When CsZrO(BO3) in P-62m (temperature: 300) is calculated with Boltzmann equation in r2SCAN, the average lattice thermal conductivity at room temperature from the Boltzmann transport equation with r2SCAN is 4.13 W m-1 K-1, the lattice thermal conductivity along the least conductive direction at room temperature (r2SCAN) is 2.84 W m-1 K-1, the κ_L,max/κ_L,min (r2SCAN, 300 K) is 2.4, the mean fractional phonon linewidth ⟨Γ/ω⟩ at room temperature from r²SCAN is 2.1 % and the r2SCAN BTE coherent share of κ_lat at room temperature is 11 %. We ran Boltzmann equation in r2SCAN on BeRh₂O₄ in Fd-3m, cubic (temperature: 300, grain: 20) and found that its average lattice thermal conductivity at room temperature from the Boltzmann transport equation with r2SCAN is 33.97 W m-1 K-1, its lattice contribution to the thermal conductivity along the least conducting axis at room temperature, calculated by solving the BTE with the r²SCAN functional is 33.97 W m-1 K-1, its κ_ph anisotropy ratio (max/min, 300 K, r2SCAN-BTE) is 1.00, its average phonon linewidth-to-frequency ratio at room temperature from the Boltzmann transport equation with r2SCAN is 0.6 %, its r2SCAN BTE coherent share of κ_lat at room temperature is 2 % and its lattice thermal conductivity κ_L at room temperature with 20 nm grains (r2SCAN) is 9.2 W m-1 K-1. When LiMgVO₄ in Cmcm, orthorhombic (temperature: 300) is calculated with Boltzmann equation in r2SCAN, the average lattice thermal conductivity at room temperature from the Boltzmann transport equation with r2SCAN is 8.37 W m-1 K-1, the lattice thermal conductivity along the least conductive direction at room temperature (r2SCAN) is 8.01 W m-1 K-1, the κ_L,max/κ_L,min (r2SCAN, 300 K) is 1.1, the mean fractional phonon linewidth ⟨Γ/ω⟩ at room temperature from r²SCAN is 3.4 % and the r2SCAN BTE coherent share of κ_lat at room temperature is 6 %. We ran Boltzmann equation in r2SCAN+rVV10 on SrBe2As2 in P-3m1 (temperature: 300, grain: 50) and found that its average lattice thermal conductivity at room temperature from the Boltzmann transport equation with r2SCAN is 21.98 W m-1 K-1, its lattice contribution to the thermal conductivity along the least conducting axis at room temperature, calculated by solving the BTE with the r²SCAN functional is 15.05 W m-1 K-1, its κ_ph anisotropy ratio (max/min, 300 K, r2SCAN-BTE) is 1.69, its average phonon linewidth-to-frequency ratio at room temperature from the Boltzmann transport equation with r2SCAN is 0.7 %, its r2SCAN BTE coherent share of κ_lat at room temperature is 0.0 % and its κ_L (r2SCAN+vdW, 300 K, grain size 50 nm) is 10.60 W m-1 K-1. When CsZn3PI4 in P3m1 (temperature: 300) is calculated with Boltzmann equation in r2SCAN+rVV10, the average lattice thermal conductivity at room temperature from the Boltzmann transport equation with r2SCAN is 0.25 W m-1 K-1, the lattice contribution to the thermal conductivity along the least conducting axis at room temperature, calculated by solving the BTE with the r²SCAN functional is 0.25 W m-1 K-1, the κ_ph anisotropy ratio (max/min, 300 K, r2SCAN-BTE) is 1.02, the mean phonon Γ/ω (r2SCAN+vdW, 300 K) is 7.3 % and the off-diagonal share of the phonon thermal conductivity at room temperature (r2SCAN including dispersion interactions) is 54 %. When Ca₃UO₆ in R-3, rhombohedral is calculated with Boltzmann equation in r2SCAN, the average lattice thermal conductivity at room temperature from the Boltzmann transport equation with r2SCAN is 6.21 W m-1 K-1, the κ_ph anisotropy ratio (max/min, 300 K, r2SCAN-BTE) is 1.05 and the lattice contribution to the thermal conductivity along the least conducting axis at room temperature, calculated by solving the BTE with the r²SCAN functional is 6.01 W m-1 K-1. When Zn₂Ga₂Te₅ in Imm2, orthorhombic (temperature: 300, grain: 50) is calculated with Boltzmann equation in r2SCAN, the average lattice thermal conductivity at room temperature from the Boltzmann transport equation with r2SCAN is 4.42 W m-1 K-1 and the lattice thermal conductivity κ_L at room temperature with 50 nm grains (r2SCAN) is 2.3 W m-1 K-1. We ran Boltzmann equation in r2SCAN on PbZrS3 in Pnma and found that its average lattice thermal conductivity at room temperature from the Boltzmann transport equation with r2SCAN is 1.27 W m-1 K-1.